First-principles data

Crystal, Symmetry, Functional, Result
ordered Ba0.5Sr0.5Pd2Si, P-6m2, r2SCAN meta-GGA, orbital-resolved DOS at E_F for Ba 5d (eV⁻¹ per Ba atom) 0.52; orbital-resolved DOS at E_F for Sr 4d (eV⁻¹ per Sr atom) 0.35; orbital-resolved DOS at E_F for Pd 4d (eV⁻¹ per Pd atom) 0.26; orbital-resolved DOS at E_F for Si 3p (eV⁻¹ per Si atom) 0.66
La4SbTeSe2, Imma, r²SCAN+rVV10, orbital-resolved DOS at E_F for La 5d (eV⁻¹ per La atom) 0.71; orbital-resolved DOS at E_F for La 4f (eV⁻¹ per La atom) 0.16; orbital-resolved DOS at E_F for Sb 5s (eV⁻¹ per Sb atom) 0.002; orbital-resolved DOS at E_F for Sb 5p (eV⁻¹ per Sb atom) 0.11; orbital-resolved DOS at E_F for Te 5s (eV⁻¹ per Te atom) 0.002; orbital-resolved DOS at E_F for Te 5p (eV⁻¹ per Te atom) 0.075
Al12RuMn, Amm2, r2SCAN meta-GGA, orbital-resolved DOS at E_F for Mn 3d (eV⁻¹ per Mn atom) 0.63; orbital-resolved DOS at E_F for Ru 4d (eV⁻¹ per Ru atom) 0.24; orbital-resolved DOS at E_F for Al 3p (eV⁻¹ per Al atom) 0.14
Ta4AgS8, P6_3/mmc, r2SCAN meta-GGA, orbital-resolved DOS at E_F for Ag 4d (eV⁻¹ per Ag atom) 0.11; orbital-resolved DOS at E_F for Ta 5d (eV⁻¹ per Ta atom) 0.91; orbital-resolved DOS at E_F for S 3p (eV⁻¹ per S atom) 0.14
SnAg4Ba, F-43m, r2SCAN meta-GGA, orbital-resolved DOS at E_F for Ba 5d (eV⁻¹ per Ba atom) 0.030; orbital-resolved DOS at E_F for Ag 4d (eV⁻¹ per Ag atom) 0.002; orbital-resolved DOS at E_F for Sn 5s (eV⁻¹ per Sn atom) 0.012; orbital-resolved DOS at E_F for Sn 5p (eV⁻¹ per Sn atom) 0.054
Ru2CrScC, P4/mmm, r2SCAN meta-GGA, orbital-resolved DOS at E_F for Sc 3d (eV⁻¹ per Sc atom) 0.12; orbital-resolved DOS at E_F for Cr 3d (eV⁻¹ per Cr atom) 0.18; orbital-resolved DOS at E_F for Ru 4d (eV⁻¹ per Ru atom) 0.19; orbital-resolved DOS at E_F for C 2p (eV⁻¹ per C atom) 0.025
Ti5VRu4, P4/mmm, r2SCAN meta-GGA, orbital-resolved DOS at E_F for Ti 3d (eV⁻¹ per Ti atom) 0.55; orbital-resolved DOS at E_F for V 3d (eV⁻¹ per V atom) 0.89; orbital-resolved DOS at E_F for Ru 4d (eV⁻¹ per Ru atom) 0.14
RuTaSi, Ima2, r2SCAN meta-GGA, orbital-resolved DOS at E_F for Ta 5d (eV⁻¹ per Ta atom) 0.84; orbital-resolved DOS at E_F for Ru 4d (eV⁻¹ per Ru atom) 0.72; orbital-resolved DOS at E_F for Si 3p (eV⁻¹ per Si atom) 0.10